Compound & Symmetry & Case & Method & Remark & Result & measured \\
\hline
AlGe5Bi2 & P1 & - & r²SCAN+rVV10 & - & density 6.78 g cm⁻³; energy above the convex hull of competing phases 58 meV/atom; E_coh 3.58 eV/atom; N(EF) 0.21 per eV per atom & - \\
NiHf2O6 & P-1 & - & r²SCAN+U & - & density 8.61 g cm⁻³; energy above the convex hull of competing phases 65 meV/atom & - \\
CuNi2CrO6 & P21/m & - & r²SCAN+U & the magnetic order is undecided & site magnetic moment (max.) 1.67 μ_B; magnitude of the spin polarization at the Fermi level 100 % & - \\
NiCO3·5H2O & P-1 & - & r²SCAN+rVV10 & - & density 2.30 g cm⁻³; energy above the convex hull of competing phases 27 meV/atom; E_coh 4.08 eV/atom & - \\
Fe2SnGe & P21 & - & r²SCAN & - & E_f 0.25 eV/atom & - \\
Al2NbO5 & P-1 & - & r²SCAN & - & E_f -3.04 eV/atom & - \\
MgGa2GeN4 & Pc & - & r²SCAN & - & total magnetic moment per atom 0.00 Bohr magnetons per atom & - \\
MnCoB & Pnma & - & r²SCAN & - & density 7.24 g cm⁻³; energy above the convex hull of competing phases 56 meV/atom; E_coh 5.04 eV/atom; N(EF) 0.48 per eV per atom & - \\
Al2O(P2O7) & Imm2 & - & r²SCAN & - & density 1.74 g cm⁻³; energy above the convex hull of competing phases 108 meV/atom; E_coh 5.81 eV/atom & Al2O(P2O7) (phase not stated): density = 2.56 g/cm³ (296 K) \\
BeV4O9 & P4/n & - & r²SCANh & - & E_f -2.66 eV/atom & - \\
Hg5W18O54 & Cm & - & HSE & - & V/N 14.2 Å3/atom & - \\
LiY2VN4 & C2 & spin polarisation off & r²SCAN & - & density 4.82 g cm⁻³; E_coh 5.54 eV/atom & - \\
KMn3Fe2O8(OH)3 & P6_3/m & - & r²SCAN+U & - & incompressibility 126 GPa & - \\
TiNF & P3m1 & - & rev-vdW-DF2 & - & density 3.52 g cm⁻³; energy above the convex hull of competing phases 254 meV/atom & - \\
Cu4IrO4 & Immm & - & r²SCAN & - & V/N 12.3 Å3/atom & - \\
NiCu2GeP4 & P1 & - & r²SCAN+rVV10 & - & E_f -0.19 eV/atom & - \\